We ran r2SCAN+rVV10 on hexagonal copper scandium oxide (11-20) grown on cubic barium stannate (100) and found that its work of separation W_sep is 1.56 J/m², its shortest interatomic distance across the interface is 2.08 angstrom and its interface dipole barrier is -0.448 eV.
When bcc sodium(100) grown on orthorhombic AuSn4(010) is calculated with r2SCAN+rVV10, the work of separation W_sep is 0.857 J/m², the shortest interatomic distance across the interface is 3.04 angstrom and the contact potential across the interface is -1.65 eV.
When 1L gallium selenide in contact with Ti3C2Cl2 is calculated with r2SCAN+rVV10 with HSE06 band edges (remark: this method failed a lab check: a barrier's change between two contacts, against spectra), the Ec − EF at the interface is 1.25 eV and the EF − Ev at the interface is 1.74 eV.
We ran r2SCAN+rVV10 with HSE06 band edges on spinel zinc thioaluminate (100) on a c-BN(100) substrate, coincidence cell 2 and found that its VBO (film relative to the substrate) is -0.733 eV and its CBO (film relative to the substrate) is -3.11 eV.
When monolayer gallium(II) sulfide stacked on monolayer Mo0.5W0.5Se2 is calculated with r2SCAN+rVV10 with HSE06 band edges (remark: this method failed a lab check: barrier for holes), the VBO (bottom layer relative to the top layer) is 1.37 eV.
When the amorphous Al0.6Hf0.4O1.46N0.16/4H-SiC interface is calculated with r2SCAN with hybrid band edges (remark: a learned potential made the glass), the VBO (semiconductor relative to the insulator) is 2.05 eV.
We ran r2SCAN+rVV10 on fcc copper(110) grown on orthorhombic V2MoO8(010) and found that its shortest interatomic distance across the interface is 1.91 angstrom and its interface dipole barrier is -1.39 eV.
We ran r²SCAN on Zn4MoZr5 (P4/mmm) and found that its r2SCAN work of adhesion to Ru(0001) is 3.42 J/m².
We ran r2SCAN+rVV10 on tetragonal CuBSe2(101) grown on tetragonal hafnium oxide (100) and found that its work of separation W_sep is 0.830 J/m², its shortest interatomic distance across the interface is 1.94 angstrom and its interface dipole barrier is 1.00 eV.
We ran r2SCAN+rVV10 on cubic hafnium oxide (110) grown on trigonal CaCd2As2(10-11) and found that its work of separation W_sep is 0.721 J/m², its shortest interatomic distance across the interface is 2.30 angstrom and its interface dipole barrier is -0.725 eV.
We ran r2SCAN+rVV10 on rhombohedral nickel(II) sulfide (02-21) grown on cubic Ca3SnO(110) (remark: this method failed a lab check: work of separation) and found that its work of separation W_sep is 1.66 J/m².
We ran r2SCAN+rVV10 on Pt(111) on KCl(110) (rock salt structure) (remark: this method failed a lab check: a work of adhesion's change between two substrates) and found that its work of separation W_sep is 0.570 J/m², its adhesion work (no more than twice the surface energy of the metal) is 0.572 J/m² and its contact angle is 137 °.
We ran r2SCAN+rVV10 on hexagonal SrAg5(0001) grown on gallium selenide (0001) [P6_3/mmc] (remark: this method failed a lab check: work of separation) and found that its work of separation W_sep is 0.521 J/m².
When cubic LaRh2(111) grown on L10 NbIr(110) is calculated with r2SCAN+rVV10, the work of separation W_sep is 3.46 J/m², the shortest interatomic distance across the interface is 2.42 angstrom and the contact potential across the interface is -1.57 eV.
When F-43m ScPtSb(100) on Fd-3m Ge(100) is calculated with r2SCAN+rVV10, the work of separation W_sep is 1.61 J/m², the shortest interatomic distance across the interface is 2.42 angstrom and the interface dipole barrier is -0.356 eV.
We ran r2SCAN+rVV10 on monolayer zirconium diselenide stacked on monolayer tungsten sulfoselenide and found that its interfacial binding energy (Eb) is 15.6 meV Å⁻², its interlayer distance is 3.42 angstrom and its interfacial dipole step ΔV is 0.0468 eV.
When orthorhombic yttrium fluoride (010) on a cubic rubidium chloride (100) substrate is calculated with r2SCAN+rVV10 with HSE06 band edges, the VBO (film relative to the substrate) is -2.70 eV and the CBO (film relative to the substrate) is 1.32 eV.
We ran r2SCAN+rVV10 on Cmcm TiSi2(010) on Pnma BiCuS2(100) and found that its shortest interatomic distance across the interface is 2.27 angstrom and its interface dipole barrier is -0.975 eV.
When Fm-3m Ag(110) on C2/m NbAs2(20-1), fit 4 is calculated with r2SCAN+rVV10, the work of separation W_sep is 1.76 J/m², the shortest interatomic distance across the interface is 2.44 angstrom and the contact potential across the interface is -0.810 eV.
We ran r2SCAN+rVV10 on chromium(110)/lithium tantalate (10−10) and found that its interfacial distance is 1.53 angstrom.
We ran r2SCAN+rVV10 with HSE06 band edges on rhombohedral La4Ti3O12(01-12) on a tetragonal magnesium fluoride (101) substrate and found that its VBO (film relative to the substrate) is 2.26 eV and its CBO (film relative to the substrate) is -2.88 eV.
We ran r2SCAN with HSE06 band edges on the yttrium/CdZnTe2(001) interface (remark: this method failed a lab check: a barrier's change between two contacts on one III–V crystal; this method failed a lab check: a barrier's change between two nitrides or other such compounds on Si or Ge) and found that its Ec − EF at the interface is -0.0112 eV and its EF − Ev at the interface is 1.49 eV.
We ran r2SCAN+rVV10 on gold(111)/tetragonal zirconia-structured hafnium oxide (001) and found that its interfacial distance is 2.63 angstrom.
We ran r2SCAN+rVV10 on monolayer SnSe on Cu(111) and found that its unrelaxed W_sep is 1.12 J/m², its interlayer distance is 2.48 angstrom, its WF of the contact is 4.89 eV and its shift of the vacuum level caused by the 2D overlayer is -0.709 eV.
We ran r2SCAN+rVV10 on cubic scandium monoselenide (100) grown on cubic barium oxide (100) (remark: this method failed a lab check: work of separation) and found that its work of separation W_sep is 1.33 J/m².
We ran r2SCAN+rVV10 on palladium(111)/corundum-structured alumina(0001) and found that its interfacial distance is 2.17 angstrom.
We ran r2SCAN+rVV10 on hexagonal AuSn(10-10) grown on trigonal SrZn2P2(0001) and found that its shortest interatomic distance across the interface is 2.59 angstrom and its interface dipole barrier is -0.158 eV.
When Ni(111) on NaCl(110) (rock salt structure) is calculated with r2SCAN+rVV10, the interfacial distance is 2.46 angstrom.
We ran r2SCAN+rVV10 on fcc platinum(111) grown on trigonal gallium phosphate (0001) and found that its shortest interatomic distance across the interface is 2.09 angstrom and its interface dipole barrier is -1.08 eV.
When tetragonal bismuth oxyselenide (112) on a tetragonal AlGaAs2(100) [zincblende (110)] substrate, coincidence cell 2 is calculated with r2SCAN+rVV10 with HSE06 band edges, the VBO (film relative to the substrate) is -1.00 eV and the CBO (film relative to the substrate) is -1.80 eV.
When Al3Mg (Pm-3m) is calculated with r²SCAN, the formation enthalpy is 0.01 eV/atom.
When fcc nickel(111) grown on hexagonal zinc oxide (0001)A is calculated with r2SCAN+rVV10 (remark: this method failed a lab check: work of separation), the work of separation W_sep is 2.46 J/m².